formula, symmetry, system, theory, remark, result
ZrO₂ (zirconia), "P2₁/c, No. 14", "baddeleyite-type, a < b < c setting, β = 99°, relaxed (pure) shear on the (110)[00-1] slip system", r²SCAN, -, strain normal to the plane (at 11.4% shear strain) -0.1 %; strain normal to the plane (at 11.8% shear strain) 0.0 %; strain normal to the plane (at 12.2% shear strain) 0.1 %
Ge (germanium), "Fd-3m, No. 227", "ordered alloy with As substituting for 1 of 16 Ge atoms, cell formula Ge₁₅As, SG F-43m, charge 0, shear plane (111), shear direction [11-2], other σij = 0", r²SCAN, -, strain normal to the plane (at 21% shear strain) 0.8 %; strain normal to the plane (at 24.5% shear strain) 0.7 %; strain normal to the plane (at 28% shear strain) 0.5 %; strain normal to the plane (at 31.5% shear strain) 0.2 %; strain normal to the plane (at 33.2% shear strain) 0.1 %; strain normal to the plane (at 35% shear strain) -0.1 %
AlAs (aluminum arsenide), "F-43m, No. 216", "under equibiaxial tensile strain in the (100) plane, relaxed along the normal", r²SCAN, -, strain normal to the plane (at 12% biaxial strain) -13.0 %; strain normal to the plane (at 14% biaxial strain) -15.4 %; strain normal to the plane (at 16% biaxial strain) -17.6 %; strain normal to the plane (at 18% biaxial strain) -20.0 %; strain normal to the plane (at 20% biaxial strain) -23.1 %; strain normal to the plane (at 22% biaxial strain) -26.4 %
NiGe (nickel germanide), "Pnma, No. 62", "MnP structure with b < a < c, sheared on the (101) plane in the [010] direction, remaining stresses relaxed to zero", r²SCAN, the structure may change to another form before the highest stress, strain normal to the plane (at 21% shear strain) -2.0 %; strain normal to the plane (at 21.4% shear strain) -2.4 %; strain normal to the plane (at 22.8% shear strain) -4.0 %; strain normal to the plane (at 24.5% shear strain) -4.1 %
CoAl (cobalt aluminide), "Pm-3m, No. 221", "(110)[001] shear at a constant hydrostatic pressure of 8 GPa, other stress components relaxed, stress and strain relative to the hydrostatic state", r²SCAN, "run without spin, though a magnetic state lies lower at the highest stress", strain normal to the plane (at 1.4% shear strain) 0.0 %; strain normal to the plane (at 3.5% shear strain) 0.2 %; strain normal to the plane (at 7% shear strain) 0.6 %; strain normal to the plane (at 10.5% shear strain) 1.4 %; strain normal to the plane (at 14% shear strain) 2.3 %; strain normal to the plane (at 17.5% shear strain) 3.5 %
Cu₆Sn₅, "C2/c, No. 15", "η′-phase structure, axes b < c < a, β = 98°, in shear on (110) along [-110], other stresses relaxed", r²SCAN, -, strain normal to the plane (at 19.2% shear strain) 2.2 %; strain normal to the plane (at 21% shear strain) 2.8 %; strain normal to the plane (at 24.5% shear strain) 5.4 %
GaSb, F-43m, "in biaxial tension in (110), equal strains in the plane, free along its normal", r²SCAN, -, strain normal to the plane (at 12% biaxial strain) -3.8 %; strain normal to the plane (at 14% biaxial strain) -4.3 %; strain normal to the plane (at 16% biaxial strain) -5.0 %; strain normal to the plane (at 18% biaxial strain) -5.8 %
PtAl₂ (platinum dialuminide), "Fm-3m, No. 225", "CaF2-type, under pure shear stress on (110) along [1-10]", r²SCAN, past the first instability in r2SCAN, strain normal to the plane (at 14% shear strain) 1.0 %; strain normal to the plane (at 17.5% shear strain) 1.4 %; strain normal to the plane (at 21% shear strain) 1.7 %; strain normal to the plane (at 24.5% shear strain) 2.1 %; strain normal to the plane (at 28% shear strain) 2.4 %; strain normal to the plane (at 31.5% shear strain) 2.8 %